the gas-phase dissociation SnMe(OMe) → SnMe + OCH3 by B2GP-PLYP-D3(BJ)//ωB97X-D3(BJ) (remark: not checked against measurements) → bond cleavage energy at 0 K 3.42 eV